Computed values

Compound, Symmetry, Case, Method, Remark, Result
α-cristobalite SiO₂(101) surface with a single-silanol density of 4.9 nm⁻², -, "reaction O-H* + MoCl5 → O-MoCl4* + HCl (first ligand exchange), surface cell area 1.63 nm²", transition-state theory on r2SCAN+rVV10, this method missed its lab check on barriers, "log10(rate/s⁻¹) per free site from the gas at 1 Torr, 100 °C 4.4; log10(rate/s⁻¹) per free site from the gas at 1 Torr, 200 °C 3.2; log10(rate/s⁻¹) per free site from the gas at 1 Torr, 300 °C 2.5; log10(rate/s⁻¹) per free site from the gas at 1 Torr, 400 °C 2.0; log10(k/s⁻¹) from the adsorbed state at 100 °C 5.4; log10(k/s⁻¹) from the adsorbed state at 200 °C 6.7"
bulk Cu2O, Pn-3m, etch reaction 1/2 Cu2O(s) + CH3OH(g) → Cu(OCH3)(g) + 0.5 H2O(g), r2SCAN+rVV10, -, energy change of the overall reaction per etched atom 3.24 eV
amorphous ZrB₂, -, spin-restricted, r2SCAN, "not checked against measurements; a learned potential made the glass; rough, from one cell", bulk modulus 190 GPa
SiO₂ on 4H-SiC(0001) and (000-1) (model 2), -, Si atom (bonded to 1 F at 1.59 Å and 3 C at 1.86 to 1.87 Å; bonded to the added F; 0.8 Å into the 4H-SiC from the interface at the Si face (0001) of 4H-SiC) at a Si dangling bond (backed by three C) with added F (charge 0; 0.1 Å into the 4H-SiC from the interface at the Si face (0001) of 4H-SiC) in a stack, HSE06 ΔSCF, atoms' shifts narrowly missed their lab check; one small model of the interface; the frozen core made Si's shifts 12% too large in test molecules, Si 2p BE shift (reference: mean peak position inside defect-free 4H-SiC) 0.72 eV
the gas-phase dissociation Nb(NtBu)H2 → NbH2 + NtBu, -, -, r2SCAN-D4//ωB97X-D3(BJ), not checked against measurements, bond dissociation energy D_0 5.54 eV
the aqueous cleavage of the Si-N bond of SiCl(OH)2-NHSiH3 (a cluster model of nitride with leftover Cl) by water, -, "3 further explicit waters, in pure water, associative path", ωB97M-V/C-PCM//B3LYP-D4, "this method missed its lab check; in ωB97M-V/SMD it lies below a neighboring minimum, so is no barrier from that side", free energy of the hydrogen-transfer transition state TS2 with respect to the isolated reactants at 25 °C 54.7 kJ mol⁻¹; free energy of the third activated complex (H transfer) relative to the sum of the individual reactant free energies at 25 °C 55.9 kJ mol⁻¹
anatase-phase TiO₂ in which 4 Sc and 4 Ta replace Ti atoms in a cell of 8 formula units, -, "lowest-energy configuration found, relaxed to zero stress, space group P2/c, parent anatase axes with a ≤ b", PBEsol on r2SCAN+rVV10 geometries, not checked against measurements, mean Z*_aa(Sc) 4.51 e; mean Born effective charge Z*_bb of Sc 4.51 e; mean Z*_cc(Sc) 4.00 e; mean Z*_aa(Ta) 6.12 e; mean Born effective charge Z*_bb of Ta 6.12 e; mean Z*_cc(Ta) 5.96 e
originally bare rutile-type TiO₂(110) slab with 7.8 O nm⁻² removed and 2 Cl added in place of each, -, surface unit cell of 1.15 nm², rev-vdW-DF2//r2SCAN+rVV10, "a rebuilt layer, which a real surface needn't reach; sensitive to the slab's thickness", "vacuum-level shift ΔE_vac from the unmodified surface, with the slab-interior potential as reference 1.20 eV"